Computed values

r2SCAN+rVV10//rev-vdW-DF2 predicts that atomic aluminum adsorbed as a layer on Mo(321) (1.11 nm² surface supercell) (remark: not checked against measurements; lies above a mixture of thinner and denser layers in rev-vdW-DF2) has a mean formation energy per adsorbate at 3.6 per nm², against Al(s) of -1.49 eV, a mean formation energy per adsorbate at 7.2 per nm², against Al(s) of -1.38 eV, a mean formation energy per adsorbate at 9.0 per nm², against Al(s) of -1.29 eV, a mean formation energy per adsorbate at 11.7 per nm², against Al(s) of -1.13 eV, a mean formation energy per adsorbate at 12.6 per nm², against Al(s) of -1.06 eV and a mean formation energy per adsorbate at 14.4 per nm², against Al(s) of -0.94 eV.
rev-vdW-DF2 predicts that an adlayer of CoCp on Si-terminated CoSi2(111) (1.12 nm² surface supercell) (remark: not checked against measurements) has an E_f per adsorbate at 0.9 nm⁻² (average, referenced to Co(s), CH4(g) and H2(g)) of 4.06 eV, an E_f per adsorbate at 1.8 nm⁻² (average, referenced to Co(s), CH4(g) and H2(g)) of 4.21 eV, an E_f per adsorbate at 2.7 nm⁻² (average, referenced to Co(s), CH4(g) and H2(g)) of 4.32 eV and an E_f per adsorbate at 3.6 nm⁻² (average, referenced to Co(s), CH4(g) and H2(g)) of 4.96 eV.
RPBE//rev-vdW-DF2 predicts that an adlayer of atomic H on Ir(211) (1.09 nm² cell) has a ΔEf per adsorbate at 0.9 nm^-2 vs. H2(g), mean of -0.65 eV, a ΔEf per adsorbate at 5.5 nm^-2 vs. H2(g), mean of -0.68 eV, a ΔEf per adsorbate at 9.1 nm^-2 vs. H2(g), mean of -0.53 eV, a ΔEf per adsorbate at 11.0 nm^-2 vs. H2(g), mean of -0.49 eV, a ΔEf per adsorbate at 12.8 nm^-2 vs. H2(g), mean of -0.44 eV and a ΔEf per adsorbate at 14.6 nm^-2 vs. H2(g), mean of -0.40 eV.
RPBE//rev-vdW-DF2 predicts that CHC/Ru(0001) (1.02 nm² surface supercell) has a mean formation energy per adsorbate at 1.0 per nm², against CH4(g) and H2(g) of 2.58 eV, a mean formation energy per adsorbate at 2.9 per nm², against CH4(g) and H2(g) of 2.66 eV, a mean formation energy per adsorbate at 3.9 per nm², against CH4(g) and H2(g) of 2.72 eV, a mean formation energy per adsorbate at 4.9 per nm², against CH4(g) and H2(g) of 2.90 eV, a mean formation energy per adsorbate at 5.9 per nm², against CH4(g) and H2(g) of 3.01 eV and a mean formation energy per adsorbate at 6.9 per nm², against CH4(g) and H2(g) of 3.17 eV.
r2SCAN+rVV10//rev-vdW-DF2 predicts that an adlayer of N(CH3)2 on the Si-terminated (111) surface of C54 TiSi2 (1.36 nm² surface supercell) (remark: not checked against measurements; the surface itself rearranges) has a Ē_f per adsorbate (θ = 5.9 nm⁻², zero of energy: CH4(g), NH3(g), H2(g)) of 1.77 eV.
optB88-vdW//rev-vdW-DF2 gives the CH3CH(CH2)CH3 adlayer on the Al-terminated Al3Ti(110) surface (1.4 nm² surface supercell) (remark: not checked against measurements) a mean formation energy per adsorbate at 0.7 per nm², against CH4(g) and H2(g) of 2.20 eV, a mean formation energy per adsorbate at 2.9 per nm², against CH4(g) and H2(g) of 2.05 eV, a mean formation energy per adsorbate at 3.6 per nm², against CH4(g) and H2(g) of 2.05 eV, a mean formation energy per adsorbate at 4.3 per nm², against CH4(g) and H2(g) of 2.04 eV, a mean formation energy per adsorbate at 5.0 per nm², against CH4(g) and H2(g) of 2.33 eV and a mean formation energy per adsorbate at 5.7 per nm², against CH4(g) and H2(g) of 2.66 eV.
optB88-vdW//rev-vdW-DF2 predicts that an adlayer of (CH3)3CN on Si-terminated hexagonal MoSi2(10-11) (1.78 nm² cell) (remark: not checked against measurements; the surface itself rearranges; may be far too high, as forms that rebuild the surface were set aside) has a Ē_f per adsorbate (θ = 4.5 nm⁻², zero of energy: CH4(g), NH3(g), H2(g)) of 2.59 eV.
rev-vdW-DF2 predicts that atomic Ni adlayer on Si-terminated NiSi2(111) (1.15 nm² surface supercell) (remark: not checked against measurements; the surface itself rearranges; lies above a mixture of thinner and denser layers in rev-vdW-DF2) has a mean formation energy per adsorbate at 7.8 per nm², against Ni(s) of -0.22 eV and a mean formation energy per adsorbate at 10.4 per nm², against Ni(s) of -0.26 eV.
RPBE//rev-vdW-DF2 predicts that a layer of surface-bound CH3C on (021)-oriented ZrSi2 with silicon termination (unit cell with c < a < b) (0.92 nm² surface supercell) (remark: not checked against measurements; the surface itself rearranges) has a mean formation energy per adsorbate at 8.7 per nm², against CH4(g) and H2(g) of 3.14 eV and a mean formation energy per adsorbate at 9.8 per nm², against CH4(g) and H2(g) of 3.35 eV.
rev-vdW-DF2 predicts that Al(CH3)/Rh(111) (1.01 nm² surface supercell) (remark: not checked against measurements) has an E_f per adsorbate at 1.0 nm⁻² (average, referenced to Al(s), CH4(g) and H2(g)) of -1.35 eV, an E_f per adsorbate at 4.0 nm⁻² (average, referenced to Al(s), CH4(g) and H2(g)) of -1.47 eV, an E_f per adsorbate at 6.0 nm⁻² (average, referenced to Al(s), CH4(g) and H2(g)) of -1.48 eV, an E_f per adsorbate at 7.0 nm⁻² (average, referenced to Al(s), CH4(g) and H2(g)) of -1.48 eV, an E_f per adsorbate at 7.9 nm⁻² (average, referenced to Al(s), CH4(g) and H2(g)) of -1.44 eV and an E_f per adsorbate at 8.9 nm⁻² (average, referenced to Al(s), CH4(g) and H2(g)) of -1.35 eV.
r2SCAN+rVV10//rev-vdW-DF2 gives O/NiSi(010) (atomic adlayer, Ni/Si-terminated surface, b < a < c) (1.16 nm² surface supercell) (remark: not checked against measurements; may be too high, as it was run without spin) a ΔEf per adsorbate at 0.9 nm^-2 vs. O2(g), mean of -3.82 eV and a ΔEf per adsorbate at 3.5 nm^-2 vs. O2(g), mean of -3.82 eV.